Mg<sub>2</sub>ZrO<sub>4</sub> (space group P4<sub>1</sub>22), point defect Cu<sub>i</sub> by the study of a defect (r2SCAN, against HSE06's band edges, with one trapped carrier's self-interaction removed) => defect formation energy E<sub>f</sub> (E<sub>F</sub> at midgap, most favorable chemical potentials) 2.44 eV, interstitial incorporation energy of copper from its elemental phase, with the Fermi level at the centre of the band gap 2.44 eV
Zr<sub>2</sub>O<sub>2</sub>SeS (space group P4/nmm), point defect Y<sub>Zr</sub> by the study of a defect (r2SCAN+rVV10, against HSE06's band edges) => defect formation energy E<sub>f</sub> (E<sub>F</sub> at midgap, most favorable chemical potentials) 0.49 eV
Ag<sub>3</sub>VTe<sub>4</sub> (space group P-43m), point defect H<sub>i</sub> by the study of a defect (r2SCAN, against HSE06's band edges) => defect formation energy E<sub>f</sub> (E<sub>F</sub> at midgap, most favorable chemical potentials) 1.48 eV
LiCu4Cd10Ga5S20 (space group P2), In on Cd's site by the study of a defect (r2SCAN, against HSE06's band edges) => defect formation energy E<sub>f</sub> (E<sub>F</sub> at midgap, most favorable chemical potentials) -0.08 eV
CdIn2GeN4 (space group I-42m), Si on In's site by the study of a defect (r2SCAN+rVV10, against HSE06's band edges) => defect formation energy E<sub>f</sub> (E<sub>F</sub> at midgap, most favorable chemical potentials) -0.54 eV
MgZn3Po4 (space group P-43m), interstitial H by the study of a defect (r2SCAN+rVV10, against HSE06's band edges) => defect formation energy E<sub>f</sub> (E<sub>F</sub> at midgap, most favorable chemical potentials) 1.61 eV
Na<sub>4</sub>NbAlAs<sub>4</sub> (space group I222), point defect H<sub>i</sub> by the study of a defect (r2SCAN, against HSE06's band edges) => defect formation energy E<sub>f</sub> (E<sub>F</sub> at midgap, most favorable chemical potentials) 1.46 eV
BeZnGaAlSbAsTe<sub>2</sub> (space group R3m), point defect H<sub>i</sub> by the study of a defect (r2SCAN+rVV10, against HSE06's band edges) => defect formation energy E<sub>f</sub> (E<sub>F</sub> at midgap, most favorable chemical potentials) 1.09 eV